Calculated properties

perovskite-phase BaTiO3 with La occupying 4 of the Ba sites and Sc occupying 4 of the Ti sites in 8 formula units, single SQS, relaxed to zero stress by DFT-PBEsol (remark: not checked against measurements) -> ΔE vs. 0.5 BaTiO3 (perovskite) + 0.5 LaScO3 (perovskite) 72.2 meV per formula unit